First-principles data

1. hcp Ru(11-20) roughened by 0.5 monolayer of its own atoms on random lattice sites, averaged over 2 configurations, surface cell area 80 Å²: PBEsol + Boltzmann transport (remark: the same calculation in r2SCAN missed its lab check) diffuse scattering fraction 1 - p (0 for specular scattering) 0.800, surface-scattering contribution to the resistivity–thickness product per surface, thick-film limit, averaged over current directions 6.19 μΩ cm nm, dρ/d(1/t) per surface in the thick-film limit, J ∥ [0001] 3.33 μΩ cm nm, dρ/d(1/t) per surface in the thick-film limit, J ∥ [1-100] 9.05 μΩ cm nm